First-principles data

Formula	Space group	System	Method	Result
FeB-type TiSi	-	+1% equibiaxial strain in (001)	r2SCAN	minimum optical phonon frequency ω_min at the Γ point (imaginary modes negative) 174.1 1/cm
Mg4HgO5	No. 87	-	PBEsol	minimum optical phonon frequency ω_min at the Γ point (imaginary modes negative) 104.2 1/cm; mean electronic dielectric constant ε∞ 4.639; average lattice thermal conductivity at 300 K 3.887 W/mK; phonon thermal conductivity κph in the plane normal to c at 300 K 3.983 W/mK; c-axis lattice thermal conductivity at 300 K 3.695 W/mK; mean κ_lat of the monoisotopic crystal at T = 300 K 3.921 W/mK
Sr2BaCd	No. 99	-	HSE06	minimum optical phonon frequency ω_min at the Γ point (imaginary modes negative) 50.99 1/cm
Be4SO3	No. 38	-	r2SCAN+D3(BJ)	minimum optical phonon frequency ω_min at the Γ point (imaginary modes negative) 141.6 1/cm; mean electronic dielectric constant ε∞ 3.662; isotropically averaged refractive index n(λ → ∞) 1.913
Mg6TiO8	Fm-3m	-0.75% uniaxial strain along [001]	HSE06	minimum optical phonon frequency ω_min at the Γ point (imaginary modes negative) 191.2 1/cm
BaCaSn3O8	No. 8	-	r2SCAN	minimum optical phonon frequency ω_min at the Γ point (imaginary modes negative) 102.7 1/cm; mean electronic dielectric constant ε∞ 3.520; isotropically averaged refractive index n(λ → ∞) 1.876
HfIrAl	No. 216	-	LDA	minimum optical phonon frequency ω_min at the Γ point (imaginary modes negative) 144.6 1/cm
LiCo2Si	No. 225	keeping the LiRh2Si lattice	AM05	minimum optical phonon frequency ω_min at the Γ point (imaginary modes negative) 180.4 1/cm
NaLiCuPS4	No. 82	+0.8% equibiaxial strain in (001)	r2SCAN	minimum optical phonon frequency ω_min at the Γ point (imaginary modes negative) 74.82 1/cm; mean electronic dielectric constant ε∞ 5.077; isotropically averaged refractive index n(λ → ∞) 2.253; Δn (ne − no) -0.005
In3Al2PAs4	No. 160	-	PET-MAD-S 1.6 (machine-learned potential)	minimum optical phonon frequency ω_min at the Γ point (imaginary modes negative) 35.24 1/cm
Fe7Mn	No. 229	-	r2SCAN	minimum optical phonon frequency ω_min at the Γ point (imaginary modes negative) 114.3 1/cm
Sc3In3Ga2N8	No. 10	-2.4% equibiaxial strain in (010)	PBEsol	minimum optical phonon frequency ω_min at the Γ point (imaginary modes negative) 103.0 1/cm; mean electronic dielectric constant ε∞ 9.339; isotropically averaged refractive index n(λ → ∞) 3.056
Ga2Te5	I4/m	+2.4% shear strain between [001] and [110]	PBEsol	minimum optical phonon frequency ω_min at the Γ point (imaginary modes negative) 60.11 1/cm
Co2FeSi	Fm-3m	-1.2% uniaxial strain along [001]	r2SCAN	minimum optical phonon frequency ω_min at the Γ point (imaginary modes negative) 266.1 1/cm
KAlSi	P63/mmc	-	PBEsol	minimum optical phonon frequency ω_min at the Γ point (imaginary modes negative) 67.10 1/cm
CaHfO3	No. 167	-	PBEsol	minimum optical phonon frequency ω_min at the Γ point (imaginary modes negative) -123.4 1/cm